DFT results

Within rVV10, a sheet of GaAlSeS [P3m1] (2 layers) (remark: doubtful) is found to have an ionisation energy of 5.17 eV.
Within r2SCAN+rVV10, a two-dimensional crystal of CNiO5 [P1] (layer count 2) (remark: doubtful: the run may have ended in a false, metastable or unconverged electronic or spin state) is found to have a magnetization M of 0.29 μ_B/atom.
A neutral missing germanium atom in Ge2LaMgPt [I-4m2] (25-atom cell, μ_i = μ_i(pure element)) was studied in AM05 (remark: doubtful: it includes the strain energy of another functional's geometry), where its formation enthalpy equals 1.45 eV.
a (001)-oriented B4BaPt4 surface [I4/m] (3.5 Å slab) was studied in DFT-r2SCAN, where its calculated energy gap equals 0.00 eV.
Co5CuGa4 [P4/mmm] was studied in DFT-PBEsol, where its average volume per atom equals 11.3 Å^3/atom.
Within DFT-r2SCAN, Sc2MnNi2 [C2/m] is found to have a length of lattice vector a of 6.595 Å, a lattice constant b of 7.560 Å and a unit cell dimension c of 4.129 Å.
full-Heusler GeMn2Ti was studied in SevenNet-l3i5 (machine-learned potential), where its ΔE_f equals -0.39 eV atom⁻¹.
Within rVV10, a two-dimensional crystal of Br3Nd [Cmcm] (1 monolayer) (remark: doubtful) is found to have a conduction-band effective mass of 3.08 mₑ.
Silver at the magnesium position (next to 2 Al, 2 In and 8 Mg) in ordered Mg3In0.5Al0.5 [P4/mmm] (16.7% Ag doping) was studied in rMS-RPBEl, where its DOS within ~0.4 eV of E_F equals 0.382 states/eV per atom.
Within r2SCAN+SOC, a (101)-oriented Nb4Si3W surface [I4/mcm] (11.2 Å slab) (remark: doubtful: it includes the strain energy of another functional's geometry) is found to have a specific surface energy of 2.39 J/m².
Ba2MnO6W [I4/mmm] was studied in DFT-PBEsol (remark: not the ground state), where its length of lattice vector a equals 5.715 Å and its unit cell dimension c equals 8.193 Å.
Within r2SCAN+D3(BJ), a two-dimensional crystal of Al2GaTe3 [C2/m] (1 monolayer) is found to have an electron affinity (EA) of 3.16 eV.
Within DFT-r2SCAN, a neutral Ti vacancy (next to 3 C, 1 N and 2 O) in Ti8C4NO3 [R-3m] (32-atom cell) is found to have an average outward relaxation of the first-neighbor shell around the defect of 0.085 Å and a maximum host-atom displacement Δr_max of 0.110 Å.
Within PET-OMAD-S (machine-learned potential), a neutral Ba vacancy (next to 2 Cu, 2 Ge and 8 Si) in Ba2CuGeSi2 [Fmmm] (24-atom cell, from the pure elements) is found to have a formation enthalpy of 2.87 eV.
A neutral Fe-on-Co antisite in Hf2FeIr2CoGa2 [P-4m2] (32-atom cell) was studied in DFT-r2SCAN (remark: doubtful), where its average outward relaxation of the first-neighbor shell around the defect equals -0.011 Å and its maximum host-atom displacement Δr_max equals 0.015 Å.
Within DFT-r2SCAN, Ta substituting for Cu in Ba2CuO3 [Immm] (1 in 5) is found to have a length of lattice vector a of 3.820 Å, a lattice constant b of 4.235 Å, a unit cell dimension c of 13.06 Å, a mean distance between the dopant and its 4 nearest neighbours of 1.949 Å and a volumetric strain based on volume per atom of 3.484 %.
a (110)-oriented GaTi3Zn2 surface [P4/mmm] (5.9 Å slab) was studied in DFT-HSE06, where its calculated energy gap equals 0.00 eV.
a (110)-oriented BaCu4P2 surface [C2/m] (11.4 Å slab) was studied in HSEsol+SOC, where its DOS within ~0.2 eV of E_F equals 0.236 states/eV per atom.
A neutral S vacancy in Pd2AgS3 [P-3m1] (36-atom cell, from the pure elements) was studied in DFT-PBEsol, where its formation enthalpy equals 1.54 eV.
a (010)-oriented AgAl2MgSr surface [Imm2] (4.5 Å slab) was studied in DFT-HSE06, where its DOS within ~0.2 eV of E_F equals 0.524 states/eV per atom.
Within DFT-r2SCAN, the (010) surface of Zr3Ti2TaN6 [C2/m] (4.7 Å film) is found to have a specific surface energy of 2.70 J/m².
Within DFT-PBEsol, a (0001)-oriented Cu2Mg4Zn surface [R-3m] (7.0 Å slab) is found to have an E_vac − E_F of 3.43 eV.
Within DFT (LDA), Ni8Sc3Sn [Cm] is found to have a DOS within ~0.4 eV of E_F of 0.873 states/eV per atom.
a (110)-oriented CuLaRuY surface [F-43m] (12.2 Å slab) was studied in DFT-r2SCAN, where its E_vac − E_F equals 2.98 eV.